{"formula": "cubic RhFe4Nb", "sg": "#216", "case": "Mo at the Nb position (MoNb), 1-in-4 replacement", "xc": "PET-OMat-S (machine-learned potential)", "substitution energy [eV]": 0.7}